DFT results

Ge2 N4 Si1 (I-42d, #122), (001) in-plane biaxial strain of +1% by DFT (LDA) => calculated VBM–CBM gap 2.5 eV